Computed values

r2SCAN+rVV10 predicts that NpHI₂ (No. 8) has a largest on-site spin moment (sphere-integrated) of 3.40 μB.
DFT-r2SCAN gives NdRh₂B₂C (No. 139) an average Bader volume per Nd atom of 17.2 Å^3, an average Bader volume per Rh atom of 16.4 Å^3, an average Bader volume per B atom of 5.6 Å^3 and an average Bader volume per C atom of 14.7 Å^3.
DFT-r2SCAN gives Ca₂Cu (No. 12) a density of states at the Fermi level of 0.75 per eV per atom.
DFT-r2SCAN gives BaPd₃Te₂ (No. 12) a Drude plasma energy ħΩ_p of 2.80 eV, an RMS Fermi velocity of 3.91 ×10⁵ m/s, a figure of merit ρ0λ of 26.6 ×10⁻¹⁶ Ω m², a min. plasma freq. of 1.91 eV, a max. plasma freq. of 3.77 eV and a ρλ product along the best axis of 15.8 ×10⁻¹⁶ Ω m².